crystal, case, functional, remark, base-10 logarithm of the ratio of the uptake rate on Ru(0001) to that on fluorinated Si3N4 at 250 °C, base-10 logarithm of the ratio of the uptake rate on Ru(0001) to that on fluorinated Si3N4 at 350 °C
bare Ru(0001) compared with amorphous Si3N4 with 4.3 F and 4.3 NH per nm², "initial uptake of bis(ethylcyclopentadienyl)ruthenium with no inhibitor, precursor at 10 Pa", transition-state theory on r2SCAN+rVV10 (no better than guessing on published processes), "this method missed its lab check on sticking probabilities; first steps on ideal surfaces, not a film's selectivity; one patch of a glass that a learned potential made; the slab has a lower form; this approach missed its lab check on selectivity; uptake on Ru(0001) may be too high", 22.0, 18.4